Simulation summary

crystal & symmetry & case & method & remark & result \\
\hline
Ir₃WO₈ & R3̄ & - & WC & - & calculated band gap 0.00 eV \\
GeSi9 & I-4 & - & GFN1-xTB (tight binding) & doubtful & mean electron mass 0.37 m_e \\
Ti₂ZrBa₃O₉ & Cmm2 & biaxial ε_∥ = +1.6%, (100) plane & PET-MAD-S 1.6 (machine-learned potential) & - & energy relative to the unstrained cell 5.560 meV/atom; mean in-plane stress, positive in tension 3.994 GPa \\
Hf₃SrBa₂O₉ & P4/mmm & - & RPBE & - & mean electron mass 0.48 m_e \\
Ga₃Ni₂Co₄Fe₃ & P3̄m1 & - & PET-OMat-S (machine-learned potential) & - & bulk modulus 176 GPa \\
CuAu-ordered Ga₀.₅Al₀.₅N & P4̄m2 & - & r2SCAN+rVV10 & - & bulk modulus 206 GPa \\
AgCuAl4 & P4/mmm & - & DFT-PBE & - & volume 18.0 Å³/atom \\
RuCo2PdSi8 & P4/mmm & at 8 GPa & LAK & - & density of states within about 0.4 eV of the Fermi level 0.277 states/eV per atom \\
ZnPbSeTe & R3m & - & PBE+D3(BJ) & - & volume 31.4 Å³/atom \\
ordered Mg₀.₅Zn₀.₅O & P4/mmm & +1.5% equibiaxial strain in (001), other strain components zero & WC & - & energy relative to the unstrained cell 3.960 meV/atom; mean in-plane stress, positive in tension 5.279 GPa \\
GaTe & - & freestanding sheet, in-plane strain: +3%, biaxial & DFT-PBEsol & - & mean distance to the nearest neighbour 2.566 Å; height between the outermost atoms 4.863 Å; shortest distance from Te to its first shell of neighbours 2.699 Å; longest distance from Te to its first shell of neighbours 2.699 Å \\
ordered MgSi₀.₅Ge₀.₅O₃ & Cm & strained +1.12% in shear between [010] and [100] & DFT-PBEsol & - & mean distance to the nearest neighbour 1.816 Å; shortest distance from Si to its first shell of neighbours 1.634 Å; longest distance from Si to its first shell of neighbours 1.634 Å \\